First-principles data

We ran r2SCAN on an unbroken, regular Si-O bond in the vicinity of the a-SiO2-on-a-InGaZnO4 interface (model no. 2) (0.8 Å into the amorphous SiO2 from interface 2, total charge 0, reaction: Si-O + H2O → Si-OH + H-O) (remark: one path at one site in one model; an end point may not be fully relaxed; more than one step, with one saddle converged; not checked against measurements) and found that its forward energy barrier is 1.09 eV.
We ran r2SCAN+rVV10 on a shorted capacitor of polar (Pca21) Hf0.5Zr0.5O2 (001) between Mo(110) electrodes (8 cation planes thick, ordered alloy, bcc Mo strained to fit the film, abrupt single-domain model, polarization counted from cubic fluorite, with 1/2 F added for each outermost cation at its top interface, polarized toward the top interface, at the interface that the polarization points toward) (remark: not checked against measurements) and found that its surface density of contacts between the film's O and the electrode's Mo is 13.9 per nm², its minimum O(film)–Mo(electrode) interatomic distance d_min is 2.10 angstrom, its mean contact distance d(O_film–Mo_electrode) is 2.20 angstrom, its surface density of contacts between the film's Zr and the electrode's Mo is 15.1 per nm², its minimum Zr(film)–Mo(electrode) interatomic distance d_min is 2.89 angstrom and its mean contact distance d(Zr_film–Mo_electrode) is 3.39 angstrom.
When the etch step HBr(g) → Br (on 1 Ti) + H (on 1 C) (HBr breaking its H-Br bond) on bare TiC(100) surface (lateral cell area of 1.21 nm²) is calculated with rev-vdW-DF2//r2SCAN+rVV10 (remark: not checked against measurements), the ΔE_rxn (separated reactants → product) is -1.22 eV.
We ran B2GP-PLYP-D3(BJ)//ωB97X-D3(BJ) on the gas-phase dissociative ionization e⁻ + Sn(OH)(dmap) → Sn(dmap)⁺ + OH + 2 e⁻ (dmap: 1-dimethylamino-2-propoxo) (remark: not checked against measurements) and found that its thermochemical onset at 0 K is 9.43 eV.
When atomic O adsorbed on Mo(110) precovered with 6.2 Br per nm² (1.12 nm² cell) is calculated with rev-vdW-DF2, the minimum adsorbate–surface O–Mo distance is 2.05 angstrom.
When an O atom (bonded to 2 In, 1 Ga and 1 Zn; 3.16 Å from the defect) (the lower in coupling of 2 such) at an O vacancy holding one H (charge -1; as H on metal; the missing O was bonded to 1 Ga and 3 Zn; nearest metals Zn at 1.8 Å, Zn at 1.9 Å, Zn at 2.0 Å, Ga at 3.0 Å and In at 3.3 Å) in amorphous-phase InGaZnO4 is calculated with r2SCAN (remark: such values missed their lab check; a learned potential made the glass; it may ionize in a larger cell; metals trap two of the electrons, and in HSE06 such forms are almost never as stable as charge +1), the C_Q (e²qQ/h) of ¹⁷O is -2.89 MHz and the electric field gradient asymmetry parameter is 0.30.
We ran ωB97M-V/SMD//B3LYP-D4 on Ge-H scission by F⁻(aq) (SiGe model cluster: Ge(SiH3)3-H) (direct mechanism with no adduct intermediate, 3 additional explicit waters, etchant concentration 1 mol/L) (remark: this method missed its lab check) and found that its electronic energy ΔE of the prereaction complex referenced to the free reactants is -23.7 kJ/mol, its electronic energy of the first transition state relative to the separated reactants (Ge-F forms, Ge-O forms and Ge-H breaks) is 130.6 kJ/mol, its electronic energy of intermediate IM (target bond cleaved, entering group bonded to the central atom) measured from the separated-reactant limit is 120.6 kJ/mol, its ΔE(TS2, H transfer) relative to separated reactants is 130.3 kJ/mol and its electronic energy ΔE of the product complex referenced to the free reactants is 15.3 kJ/mol.
We ran HSE06-D3(BJ)//r2SCAN+rVV10 on the reaction In* + F* + SiH4(g) → InH* + SiH3F(g) at a top In atom (originally bonded to 6 F) on (01-12) InF3 surface (lateral cell area of 1.17 nm²) (remark: not checked against measurements; a state may be metastable) and found that its ligand uptake energy (negative = exothermic) is 0.09 eV.
We ran harmonic transition-state theory on RPBE//rev-vdW-DF2 on the reaction Al(CH3)3* → Al(CH3)2* + CH3* on Al-terminated θ-CuAl2(001) precovered with 6.8 CH3 per nm² (1.46 nm² cell) (remark: the surface itself rearranges; the layer rearranges into a higher form than its reference, and a lower one may exist) and found that its log10 of the reverse rate coefficient in s⁻¹ per surface site at 300 °C, for unit coverages of the reacting species is 7.5 and its log10 of the probability of reaction per impinging gas molecule at 300 °C, provided the layer does not block it is -28.1.
When an extra S atom on the surface of free-standing puckered monolayer SnS is calculated with r2SCAN+rVV10 (remark: such values missed their lab check), the (0/2-) CTL above the VBM is 1.52 eV, the (0/2-) CTL below the CBM is 0.35 eV and the (0/-2) transition level referenced to vacuum is -3.43 eV.
When the band of the Si-I stretch of I bonded to Si (mixed with the skeletal bend at SiH2 bonded to I and O; one mode per cell) at the reacting site after the step O-H* + SiH2I2 → O-SiH2I* + HI on amorphous SiO2 surface carrying 4.1 × 10¹⁴ OH/cm² (lateral cell size 1.5 nm²) is calculated with PBEsol (remark: one small patch, and a learned potential made the glass; the product may have lower forms), the mean bond length ⟨r⟩ of the stretching bonds is 2.464 angstrom.
When a free-standing (011) slab of polar orthorhombic (Pca21) ZrO2 with 8 cation layers (polar along c, 1 × (2 N in place of 3 O) on each face of the 38 Å² cell) is calculated with LDA on r2SCAN+rVV10 geometries (remark: not checked against measurements; includes the effect of the field from its faces' net charge; it may have no barrier to the lower form; only metastable), the area-normalized excess energy ΔE/2A (average of both faces, relative to the crystal and free NH3 and H2O at 0 K) is 3.611 J/m² and the relative energy ΔE with the bulk m-phase (P21/c) and isolated NH3 and H2O at 0 K as reference states is 1105.9 meV per cation.
When a surface Al atom (bonded to 2 F and 2 O, and to C of the adsorbate; 1.0 Å below the adsorbate-free surface's top heavy atom) beside intact adsorbed InMe3 on amorphous Al2O3 with 7.2 F per nm² (coverage 0.90 per nm²) is calculated with HSE06 ΔSCF on r2SCAN+rVV10 geometries (remark: its lab check passed, but had no case like this; one small patch, and a learned potential made the glass; the surface is metastable, as it has a lower form; at best metastable, as a reacted form is lower; a bond of the surface opens), the ΔE_B(Al 2p3/2) relative to the substrate line is -0.18 eV.
When RbTe6 (C2/c, No. 15) (relaxed using the r2SCAN functional, b the shortest axis and c the longest) is calculated with PBEsol (remark: without dispersion, so weakly bound layers or chains may lie too far apart), the resistivity times electron mean free path (same λ for all states, from the directional mean of the conductivity) is 40.7 ×10⁻¹⁶ Ω m².
We ran optB88-vdW//rev-vdW-DF2 on Cu4O3 (Fddd, No. 70) (remark: not checked against measurements; open d shells are described poorly without a U) and found that its enthalpy of formation at 298 K from solid Cu and O2 gas at 1 bar (harmonic approximation) is -0.645 eV atom⁻¹.
When the band of the wag of NH2 bonded to Hf and Si (one mode per cell) at the reacting site after the step N-H* + Hf(NEtMe)4 → N-Hf(NEtMe)3* + HNEtMe on (0001) face of beta-Si3N4 carrying 6.0 NH2 sites and 6.0 NH sites per nm² (lateral cell size 1.5 nm²) is calculated with PBEsol (remark: not checked against measurements; the product may have lower forms), the absolute IR intensity A per cell (E-field perpendicular to the surface) is 15 km/mol.